optB86b-vdW predicts that the (100) surface of Bi2Se3 (P21/m) (21.7 Å film) has a conduction band minimum below the vacuum level of 4.7 eV.
HISS gives a (101) thin film of Ca3N6W2 (thickness ≈ 8 Å, indices referred to the ordered cell, P substituted for the outermost N) a conduction band minimum below the vacuum level of 4.2 eV.
r2SCAN gives a vanadium-for-molybdenum substitution (next to 4 S and 2 Te) in a sheet of Mo2S3Te (1 out of 12) (remark: doubtful) a conduction band minimum below the vacuum level of 5.9 eV.
LDA gives the (001) facet of BeP2 (No. 92) (t_film = 17.0 Å) a conduction band minimum below the vacuum level of 4.4 eV.
LDA predicts that the (110) surface of Sr2Zr3O8 (C2/m) (16.9 Å film) has a conduction band minimum below the vacuum level of 1.9 eV.
r2SCAN+D3(BJ)-ATM gives the (100) facet of Al2AsGa4Sb5 (No. 5) (t_film = 19.2 Å) a conduction band minimum below the vacuum level of 4.1 eV.
r2SCAN+D3(BJ) predicts that an atomically thin sheet of PtS8Sn3 (No. 10) (2L) has a conduction band minimum below the vacuum level of 4.8 eV.
HISS predicts that the (11-20) facet of F6InMnV (No. 149) (t_film = 11.0 Å) has a conduction band minimum below the vacuum level of 3.0 eV.